Simulation summary

* wurtzite GaN [P63mc], N-site As adjacent to Ga-site Sc, charge +2, spin 1, about Cs symmetry, nucleus: Ga with 4 N at 1.95 to 1.96 Å, 3.51 Å from the atom with the most spin: r2SCAN on HSE06 geometries (remark: the isotropic part lacks core polarization; in a test radical the isotropic part was over 25% off the all-electron value) isotropic hyperfine parameter a(⁶⁹Ga) -13.4 MHz, Ga-69 dipolar hyperfine constant A_dip (A∥ = A_iso + 2A_dip) -0.44 MHz
* monoclinic Ga2O3, Ga-site Ca adjacent to O-site Cl, charge +1, spin 1/2, on the O site with 3 Ga at a mean 1.91 Å and the Ga site with 6 O at a mean 2.00 Å, about C1 symmetry, nucleus: Ga with 4 O at 1.83 to 1.87 Å, 4.32 Å from the atom with the most spin: DD-PBE0 on HSE06 geometries (remark: the isotropic part lacks core polarization) isotropic hyperfine parameter a(⁶⁹Ga) -4.63 MHz, Ga-69 dipolar hyperfine constant A_dip (A∥ = A_iso + 2A_dip) 1.41 MHz
* zinc blende GaAs [F-43m], Ga-site Zr, charge 0, spin 1/2, about D2 symmetry, nucleus: Ga with 4 As at 2.44 to 2.46 Å, 4.05 Å from the atom with the most spin, mean of 4 alike: PBEsol on HSE06 geometries (remark: the isotropic part lacks core polarization) isotropic hyperfine parameter a(⁶⁹Ga) 129 MHz, Ga-69 dipolar hyperfine constant A_dip (A∥ = A_iso + 2A_dip) 1.84 MHz
* zinc blende GaP, Ga-site Si adjacent to Ga-site Si, charge +1, spin 1/2, about C2v symmetry, nucleus: Ga with 4 P at 2.35 to 2.37 Å, 7.66 Å from the atom with the most spin, mean of 2 alike: HSE06 (remark: rough, as it's sensitive to the k-mesh; the isotropic part lacks core polarization) isotropic hyperfine parameter a(⁶⁹Ga) 85.1 MHz, Ga-69 dipolar hyperfine constant A_dip (A∥ = A_iso + 2A_dip) 2.51 MHz